Compound, Space group, Case, Functional, Remark, Result
intermetallic Co7AuIn4, P-6m2, -, AM05, -, "near-Fermi-level density of states (DOS, window half-width ≈ 0.4 eV) 1.420 states/eV per atom; spin polarisation of the electronic states near the Fermi level -73.72 %; maximum spin magnetic moment on a single atom 1.714 μB"
MnV5B8 (manganese vanadium boride), C2, -1.5% biaxial strain in the (100) plane, PET-OMat-S (machine-learned potential), -, strain-induced change in total energy 8.408 meV/atom; half-trace of the in-plane stress tensor (compression negative) -10.90 GPa
Be2Zn3S5 (beryllium zinc sulfide), R3m, -, DFT-HSE06, doubtful: it includes the strain energy of another functional's geometry, formation energy per atom -0.98 eV per atom
Na2SiMoN4, I-4, "+4.5% biaxial strain in the (001) plane, other dimensions held", vdW-DF-C09, -, strain-induced change in total energy 28.56 meV/atom; half-trace of the in-plane stress tensor (compression negative) 6.670 GPa
Li3N, P6/mmm, +1% biaxial strain in the (0001) plane, GW (G0W0 from PBE), -, computed min. direct gap 1.981 eV
intermetallic LiYbGa, P-6m2, -, DFT-PBEsol, -, "near-Fermi-level density of states (DOS, window half-width ≈ 0.2 eV) 0.556 states/eV per atom"
intermetallic Rh2CoBi, I4/mmm, spins 120° spiral, DFT-HSE06, -, "near-Fermi-level density of states (DOS, window half-width ≈ 0.4 eV) 0.294 states/eV per atom; maximum spin magnetic moment on a single atom 2.350 μB"
W4MoN5, P-6m2, -1.5% biaxial strain in the (11-20) plane, DFT-r2SCAN, -, volume per atom 10.0 Å³ per atom
wadsleyite (Mg2SiO4), Imma, +2.4% biaxial strain in the (001) plane, DFT-r2SCAN, -, CBM effective mass 0.39 m0
Sr2ZnPBi, Cmc2_1, at 4 GPa, DFT-r2SCAN, -, unit-cell edge length a 4.361 Å; b-axis length 15.88 Å; length of lattice vector c 7.755 Å; ρ 5.944 g/cc; mean nearest-neighbour (NN) spacing 2.742 Å; smallest first-neighbour distance of bismuth 2.937 Å
TiSeO, P3_1, on the lattice of GeSeO, TASK, -, hole effective mass m_h* harmonically averaged over directions 1.137 m0
intermetallic Fe5Sn7, I4mm, -, DFT-r2SCAN, -, volume per atom 19.7 Å³ per atom